DFT results

monoclinic TbVO2(SeO3)2 (P21/m, monoclinic) | r²SCAN | avg. Bader vol. (Tb): 13.3 Å^3 | avg. Bader vol. (V): 6.7 Å^3 | avg. Bader vol. (Se): 14.2 Å^3 | avg. Bader vol. (O): 13.5 Å^3
triclinic C7H8N2O3S (P-1, triclinic) | r2SCAN+SOC | r²SCAN energy gap with spin-orbit interaction: 3.63 eV
orthorhombic La3Pt4Si4 (Immm, orthorhombic) | r²SCAN | C11: 198 GPa | C12: 76.9 GPa | C13: 113 GPa | C22: 163 GPa | C23: 100 GPa | C33: 209 GPa
hexagonal Sc4GaSnC2 (P-6m2, hexagonal), Sn-119 Mossbauer data | r²SCAN | Sn Mössbauer shift δ (w.r.t. CaSnO3 or SnO2): 2.25 mm/s | Sn quadrupole splitting: 3.22 mm/s | EFG tensor eigenvalue V_zz for Sn: -38.8 ×10²¹ V/m² | (V_xx − V_yy)/V_zz at the Sn site: 0.00
orthorhombic Ba6Mg5In (Immm, orthorhombic) | r²SCAN | avg. Bader vol. (Ba): 35.6 Å^3 | avg. Bader vol. (Mg): 45.6 Å^3 | avg. Bader vol. (In): 53.3 Å^3
orthorhombic CoSnAs (Pmn21, orthorhombic) | r²SCAN | ρλ along the worst axis: 18.3 ×10⁻¹⁶ Ω m²
tetragonal Ba2NpO2N2 (I4/mmm, tetragonal) | r²SCAN | average volume per atom: 17.7 Å^3/atom
rhombohedral In6WO12 (R-3, rhombohedral) | HSE | calculated energy gap: 3.70 eV
rhombohedral Pd2PtAu (R-3m, rhombohedral) | r²SCAN | net magnetic moment μ: 0.24 Bohr magnetons per atom
Tl2AgInF6 (Fm-3m) | HSE | calculated energy gap: 3.88 eV
rhombohedral Ra2NiPoO6 (R-3m, rhombohedral) | r2SCAN+U | formation energy from the elements: -1.91 eV per atom
monoclinic Y3Au4Ga7 (C2/m, monoclinic) | r²SCAN (remark: metallic, and in good metals electrons carry most of the heat) | bulk modulus divided by modulus of rigidity: 2.11 | longitudinal wave velocity: 4.11 km/s | shear sound velocity: 2.22 km/s | average sound velocity: 2.47 km/s | T_D: 276 K | minimum lattice thermal conductivity: 0.67 W/m-K
rhombohedral Sc4Ir2Zn (R-3m, rhombohedral) | r²SCAN | n(Sc 3d) per atom summed over filled states: 1.9 | centroid of the occupied Sc 3d PDOS (E_F = 0): -2.13 eV | n(Ir 5d) per atom summed over filled states: 8.2 | centroid of the occupied Ir 5d PDOS (E_F = 0): -2.91 eV | n(Zn 3d) per atom summed over filled states: 9.9 | centroid of the occupied Zn 3d PDOS (E_F = 0): -7.46 eV
C5H3ClCuN2O2 (Pbcm) | r2SCAN+rVV10 | calculated energy gap: 0.72 eV
tetragonal Mg5PdAu4 (P4/mmm, tetragonal) | r²SCAN | lightness in the CIE L*a*b* color space: 94 | colour parameter a*: 0.00 | color parameter b*: 3 | chroma (C*_ab): 3
hexagonal LaCu2Ga3 (P6/mmm, hexagonal) | r²SCAN | average net Bader charge per La atom: 1.43 e | average net Bader charge per Cu atom: -0.34 e | average net Bader charge per Ga atom: -0.25 e